Calculated properties

| compound | space group | method | remark | result |
|---|---|---|---|---|
| HfIr3 | Pm-3m | PET-OMAD-S (machine-learned potential) | - | Poisson's ratio (Voigt–Reuss–Hill average) 0.266; polycrystalline longitudinal elastic wave velocity vl 4.780 km/s; speed of sound (shear waves, polycrystal) 2.699 km/s; Debye temperature from elastic wave velocities 361.9 K |
| RbK2P | Fm-3m, cubic | PBEsol | - | Poisson's ratio (Voigt–Reuss–Hill average) 0.273; polycrystalline longitudinal elastic wave velocity vl 3.345 km/s; speed of sound (shear waves, polycrystal) 1.870 km/s; Debye temperature from elastic wave velocities 196.7 K |
| CsK2P | Fm-3m, cubic | BEEF-vdW | - | Poisson's ratio (Voigt–Reuss–Hill average) 0.316; polycrystalline longitudinal elastic wave velocity vl 2.782 km/s; speed of sound (shear waves, polycrystal) 1.442 km/s; Debye temperature from elastic wave velocities 145.2 K |
| TaMo2 | Fd-3m, cubic | HSE06 | - | Poisson's ratio (Voigt–Reuss–Hill average) 0.380; polycrystalline longitudinal elastic wave velocity vl 5.312 km/s; speed of sound (shear waves, polycrystal) 2.336 km/s; Debye temperature from elastic wave velocities 306.7 K |
| AgAu2Al | Cm, monoclinic | PBEsol | doubtful: it relaxed to a cell whose proportions differ from the given one's by over 8% | Poisson's ratio (Voigt–Reuss–Hill average) 0.389; polycrystalline longitudinal elastic wave velocity vl 3.741 km/s; speed of sound (shear waves, polycrystal) 1.596 km/s; Debye temperature from elastic wave velocities 211.7 K |
| TiNbSi2 | C2/m | PBEsol | - | Poisson's ratio (Voigt–Reuss–Hill average) 0.315; polycrystalline longitudinal elastic wave velocity vl 6.684 km/s; speed of sound (shear waves, polycrystal) 3.471 km/s; Debye temperature from elastic wave velocities 470.2 K |
| CsNa2Bi | Fm-3m, cubic | PBEsol | doubtful: two programs disagree under PBEsol | Poisson's ratio (Voigt–Reuss–Hill average) 0.284; speed of sound (shear waves, polycrystal) 1.323 km/s; Debye temperature from elastic wave velocities 136.2 K |
| ZrRuFeSi | F-43m, cubic | PBEsol | - | Poisson's ratio (Voigt–Reuss–Hill average) 0.303; polycrystalline longitudinal elastic wave velocity vl 6.598 km/s; speed of sound (shear waves, polycrystal) 3.506 km/s; Debye temperature from elastic wave velocities 488.1 K |